[r2SCAN+rVV10] amorphous Ge23S24Se53 (remark: a learned potential made the glass): material density = 3.679 g/cm³, modulus of elasticity = 13.2 GPa, mean coordination number = 2.46, average bond length = 2.318 Å, formation energy = -0.140 eV atom⁻¹
[r2SCAN+rVV10] amorphous Hf62La38 oxide (remark: a learned potential made the glass): material density = 8.075 g/cm³, modulus of elasticity = 109 GPa, average cation coordination = 6.46, average bond length = 2.261 Å, formation energy = -3.76 eV atom⁻¹